Calculated properties

crystal, space group, method, result
Nb₂SbO₆, C2/c, DFT (r2SCAN), DOS(EF) 0.13 per eV per atom
Au₂TiAl, P4/mmm, DFT (r2SCAN), Au 5d electron count per atom (filled states) 9.6; occupied Au 5d band centre relative to EF -5.60 eV; Ti 3d electron count per atom (filled states) 2.9; occupied Ti 3d band centre relative to EF -1.75 eV; Al 3p electron count per atom (filled states) 2.5; occupied Al 3p band centre relative to EF -4.85 eV
CeCuNTe, P4/nmm, hybrid DFT (HSE06), calculated minimum direct energy gap 0.82 eV; calculated band gap in the presence of spin-orbit coupling 0.53 eV; calculated minimum direct band gap with spin-orbit coupling 0.53 eV
dellaite (Ca₆Si₃O₁₁(OH)₂), -, DFT (r2SCAN), shortest H–O bond length 0.96 Å; shortest Si–O bond length 1.60 Å; shortest Ca–O bond length 2.27 Å
Ba₂HfSe₃S, Immm, hybrid DFT (HSE06), calculated band-gap energy 1.33 eV
Sc₆CuSn₂, P6̄2m, DFT (r2SCAN), partial DOS of Sc 3d states at EF per eV and Sc atom 0.77; partial DOS of Cu 3d states at EF per eV and Cu atom 0.072; partial DOS of Sn 5s states at EF per eV and Sn atom 0.005; partial DOS of Sn 5p states at EF per eV and Sn atom 0.26
Li2MnBr6, P-31m, r2SCAN+U+rVV10 shifted to the HSE06 gap, refractive index perpendicular to the c axis at 589 nm 2.39; nc(589 nm) 2.18
Sr₂Ni₃CuSb₄, P4̄m2, DFT (r2SCAN), unscreened Drude ħω_p 4.03 eV; lowest of the three principal unscreened plasma energies 3.31 eV; ħω of the lowest plasmon 14.16 eV; quasi-static Q_LSPR (−ε1/ε2) at 633 nm 0.17; solar absorptance at zero transmittance 46 %; VLT (10 nm film) 51 %